{"compound": "orthorhombic ZrGe3O8", "space_group": "Pmmm, no. 47", "system": "V_O⁰ center (site 1 of 4), 36-atom cell, from the pure elements", "method": "DFT (PBE)", "remark": "doubtful: it includes the strain energy of another functional's geometry", "E_f [eV]": 4.27}
{"compound": "tetragonal intermetallic Zr2Fe", "space_group": "I4/mcm, no. 140", "system": "(101)-oriented surface, 6.3 Å film", "method": "BLYP", "electron work function [eV]": 2.86}